{"compound": "trigonal SnCu2P2", "space_group": "P-3m1, #164", "system": "(10-11)-oriented surface, 5.9 Å film", "method": "r²SCAN", "calculated energy band gap [eV]": 0.00}
{"compound": "Heusler AlCu2Ti", "system": "Ga_Ti defect, 25% Ga", "method": "HSE06", "density of states within about 0.4 eV of the Fermi energy [states/eV per atom]": 0.335}
{"compound": "fcc Fe", "space_group": "Fm-3m", "system": "Ge substituting for Fe, 1 in 27", "method": "r²SCAN", "substitution energy [eV]": -0.45}
{"compound": "TiPt4", "system": "(001) film, about 14 Å thick (on the ordered crystal's own axes)", "method": "PBEsol", "work function φ [eV]": 4.99}
{"compound": "tetragonal Zr4Mg5", "space_group": "I4/mmm, #139", "method": "SevenNet-l3i5 (machine-learned potential)", "elastic tensor component C44 [GPa]": 41.52, "Poisson's ratio (Hill)": 0.310, "longitudinal wave velocity of the polycrystalline aggregate [km/s]": 4.786, "shear sound speed (polycrystalline) [km/s]": 2.512, "θ_D from the mean sound velocity [K]": 293.9}
{"compound": "hexagonal Lu5Si3", "space_group": "P6_3/mcm, #193", "system": "Va_Si^{×} defect, 32-atom cell", "method": "r²SCAN", "average outward relaxation of the first-neighbor shell around the defect [angstrom]": 0.022, "largest host-atom relaxation distance [angstrom]": 0.134}
{"compound": "Sr2Pt4GeSb3", "space_group": "P-4m2", "method": "r²SCAN", "mean atomic volume [Å³ per atom]": 22.5}
{"compound": "tetragonal IrSrSi", "space_group": "P4/nmm, #129", "method": "MS2", "density of states within about 0.4 eV of the Fermi energy [states/eV per atom]": 0.479}
{"compound": "trigonal Ba2SH2", "space_group": "P-3m1, #164", "system": "(10-11)-oriented surface, 10.2 Å film", "method": "HSE06", "E_vac − E_VBM [eV]": 3.70}
{"compound": "orthorhombic Mo2SSe3", "space_group": "Pmc2_1, #26", "system": "two-dimensional structure, 2 layers", "method": "rVV10", "remark": "doubtful", "E_vac − E_VBM [eV]": 5.59}
{"compound": "tetragonal Pd4RuTi3", "space_group": "P4/mmm, #123", "system": "(110)-oriented surface, 4.5 Å film", "method": "HSE06", "work function φ [eV]": 4.29}
{"compound": "tetragonal IrSrBN", "space_group": "P4/nmm, #129", "system": "(100)-oriented surface, 16.9 Å film", "method": "HSE06", "work function φ [eV]": 3.69}
{"compound": "tetragonal Co4ZrP2", "space_group": "P4_2/mnm, #136", "method": "PBEsol", "remark": "without LO-TO splitting", "highest optical phonon frequency at Γ [1/cm]": 414}
{"compound": "chalcopyrite InCuTe2", "method": "r2SCAN0", "calculated widest DOS gap near the Fermi level E_F [eV]": 1.855, "calculated HOMO-LUMO energy gap ΔE_HL [eV]": 1.855, "experiment": "band gap = 0.95 eV (chalcopyrite, 298 K)"}
{"compound": "triclinic Ga2In2B4As5P3", "space_group": "P1, #1", "method": "PBEsol", "heat of formation [eV/atom]": -0.02}
{"compound": "CsMgTlCl6", "space_group": "P312", "system": "(11-20) surface, 6.6 Å film", "method": "PET-MAD-S 1.6+D3(BJ) (machine-learned potential)", "surface energy per unit area [J/m²]": 0.22}